At the level of a mean-field microkinetic model on r2SCAN+rVV10//rev-vdW-DF2 (worse than guessing on published processes), thermal AB-cycle ALD of Mo5Si3 (A = MoCl4, B = SiH3CH3) on Si-terminated Mo5Si3(110) (doses: 10 Pa for 2 s then 100 Pa for 10 s, with 5 s purges) (remark: this model missed its lab check; some by-products' volatility is assumed; saturation is unsure, as dense layers rebuild the surface; no growth of Mo5Si3, with solid C favoured; that may be false, as this functional puts deposition too far uphill) shows a net areal density of Mo atoms added per cycle at 100 °C of 0.00 atoms/nm², a net areal density of Si atoms added per cycle at 100 °C of 0.00 atoms/nm², a net areal density of Mo atoms added per cycle at 200 °C of 0.00 atoms/nm², a net areal density of Si atoms added per cycle at 200 °C of 0.013 atoms/nm², a net areal density of Mo atoms added per cycle at 300 °C of 0.0053 atoms/nm² and a net areal density of Si atoms added per cycle at 300 °C of 0.011 atoms/nm².

At the level of a mean-field microkinetic model on rev-vdW-DF2 (worse than guessing on published processes), a thermal ALD process for MoSi2 with a MoCl4 dose, then a SiH2I2 dose, on Mo/Si-terminated tetragonal MoSi2(110) (doses: 10 Pa for 2 s then 100 Pa for 10 s, with 5 s purges) (remark: this model missed its lab check; some by-products' volatility is assumed; by-products leave only because the model's crowding weakens their binding; self-limited growth; the amount may depend on the film's assumed reach) shows a net areal density of Mo atoms added per cycle at 300 °C of 17 atoms/nm², a net areal density of Si atoms added per cycle at 300 °C of 34 atoms/nm², a net areal density of Mo atoms added per cycle at 400 °C of 25 atoms/nm² and a net areal density of Si atoms added per cycle at 400 °C of 51 atoms/nm².